DFT results

r²SCAN+rVV10 gives an inhibitor layer of ethanethiol (bound by EtSH → C2H5S* + ½ H2) on clean W(110) (lateral cell area 1.48 nm², 0.7 molecules per square nanometre) a mean length of the S-W bonds to the surface of 2.43 Å, a mean Bader charge of a molecule's largest adsorbed fragment of -0.58 e and a change in the cell's dipole moment from the uninhibited surface (positive if its positive end points outward) of 0.53 e Å.